We ran r2SCAN+rVV10 on Mn substituting for Ag in BaAgTeF (P4/nmm) (1 in 8) and found that its theoretical widest gap near the Fermi level is 1.679 eV and its theoretical gap between filled and empty levels is 0.000 eV.

We ran HSE06 hybrid DFT on the RhZnSb(110) surface (F-43m, #216) (4.3 Å film) and found that its work function is 4.46 eV.

We ran HSE06 hybrid DFT on Mn_Hg in zinc-blende HgSe (1 in 16) and found that its substitution energy is -1.40 eV.

We ran MGGAC on the Tl2CdGeS4(100) surface (I-42m, #121) (7.7 Å film) and found that its theoretical smallest direct gap is 1.995 eV.

We ran HSE06 hybrid DFT on B_N in Ti4SnSiN2 (P-6m2, #187) (1 in 8) and found that its substitution energy is 1.75 eV.

We ran DFT (PBEsol) on V_Pt (q = 0) (site 2 of 2) in Pt2Cu3Al4 (P2/m, #10) (36-atom cell) and found that its density of states within about 0.4 eV of the Fermi level is 0.360 states/eV per atom.

When a nanosheet of HfSTe (P3m1, #156) (1 layer) is calculated with rVV10, the density of states within about 0.2 eV of the Fermi level is 0.242 states/eV per atom.

We ran HSEsol on the Ti5WGe2Si2(100) surface (Cmmm, #65) (5.3 Å film) and found that its density of states within about 0.2 eV of the Fermi level is 0.479 states/eV per atom.

We ran r2SCAN+D3(BJ)-ATM+SOC on the (100) surface of BaAu2InBi (I-4m2) (4.7 Å film) (remark: doubtful: it includes the strain energy of another functional's geometry) and found that its surface energy is 0.66 J/m2.

When the AuCuSn3(100) surface (P-1, #2) (7.7 Å film) is calculated with HSE06 hybrid DFT, the theoretical band gap is 0.00 eV.

We ran TASK on a (001) film of AgBS2 (about 9 Å thick (on the ordered crystal's own axes)) and found that its electron affinity is 3.52 eV.

When NbVW2 (F-43m, #216) is calculated with MACE-MPA-0 (machine-learned potential), the shear modulus (Hill average) is 91.88 GPa, the Young's modulus (Hill average) is 249.1 GPa, the elastic constant C11 is 481.6 GPa, the elastic constant C12 is 189.3 GPa, the elastic constant C44 is 66.74 GPa and the Poisson's ratio (Hill average) is 0.355.

When the SrPtAs(110) surface (I41md, #109) (13.6 Å film) is calculated with DFT-LDA, the work function is 3.80 eV.

When the (110) surface of YZn2Ge2 (Cmcm) (7.8 Å film) is calculated with HSEsol, the density of states within about 0.2 eV of the Fermi level is 0.321 states/eV per atom.

We ran HISS on the TiPd(110) surface (P4/mmm, #123) (9.9 Å film) and found that its density of states within about 0.2 eV of the Fermi level is 0.606 states/eV per atom.

When CPb3 (Pmmn, #59) is calculated with PET-OMat-S (machine-learned potential), the energy of formation is 0.83 eV/atom.

We ran r2SCAN meta-GGA on the ZrPd2Ag(110) surface (P4/mmm, #123) (7.3 Å film) and found that its mean distance to the nearest neighbour is 2.760 Å, its distance between the film's outermost nuclei is 4.916 Å and its shortest distance between two atoms is 2.710 Å.

When Zn substituting for Ga in Ta2GaC MAX phase (P63/mmc) (1 in 8) is calculated with PET-OMat-S (machine-learned potential), the substitution energy is 0.52 eV.

We ran r2SCAN meta-GGA on the Hf2TiMoN2(010) surface (Amm2, #38) (7.5 Å film) and found that its work function is 3.78 eV.

When Ga4SeS3Te2 (Cm, #8) is calculated with HSE06 hybrid DFT, the theoretical band gap is 2.93 eV.

When the (10-10) surface of MgCuSb (P63mc) (3.7 Å film) is calculated with MS0, the density of states within about 0.2 eV of the Fermi level is 0.236 states/eV per atom.

When MnPt2Ni4 (P-1) is calculated with DFT (PBEsol), the density of states within about 0.4 eV of the Fermi level is 1.383 states/eV per atom, the spin polarisation near the Fermi level is -31.02 % and the largest spin moment on one atom is 3.414 μB.

We ran HSE06 hybrid DFT on a thin film exposing the (100) face of Ir4Al (about 9 Å thick ({310} on the underlying cubic axes), with Co for the outermost Ir) and found that its net moment is 0.38 μB/atom.

When Hf6Zn5CoN2 (Cm, #8) (close pair) is calculated with HSE06 hybrid DFT (remark: doubtful: it includes the strain energy of another functional's geometry), the interaction energy of the pair (negative for attraction) is 0.412 eV.

When V_O (q = 0) in Y2ScInO (P4/mmm, #123) (30-atom cell, from the pure elements) is calculated with DFT (PBEsol), the defect formation energy is 6.76 eV.

When double perovskite LiLa2ReO6 is calculated with SevenNet-l3i5 (machine-learned potential), the volume is 12.9 Å³/atom.

When Al3GaTe10 (P1, #1) is calculated with rVV10 (remark: doubtful: it relaxed to a cell whose proportions differ from the given one's by over 8%), the energy of formation is -0.28 eV/atom.

We ran r2SCAN meta-GGA on a neutral Sn-on-Se antisite (site 2 of 2) in Sn5GeSe6 (C2/m) (36-atom cell) and found that its mean outward shift of the defect site's first shell of neighbours is 0.001 Å and its largest shift of a host atom is 0.253 Å.

We ran DFT (PBEsol) on the SrZn2(10-11) surface (P6/mmm, #191) (14.2 Å film) and found that its density of states within about 0.2 eV of the Fermi level is 0.860 states/eV per atom.

When the RuGeSi(100) surface (P4/nmm, #129) (10.2 Å film) is calculated with HISS+SOC, the density of states within about 0.2 eV of the Fermi level is 0.255 states/eV per atom.

We ran DFT-LDA on P substituting for S (site 3 of 3) in CdZn3S3Te (Cm) (1 in 12) (remark: doubtful: it includes the strain energy of another functional's geometry) and found that its substitution energy is 1.45 eV.

We ran r2SCAN meta-GGA on Au_Al (12-fold site) in Fe5Al8 (I-43m, #217) (1 in 16) (remark: doubtful: it includes the strain energy of another functional's geometry) and found that its substitution energy is 0.44 eV.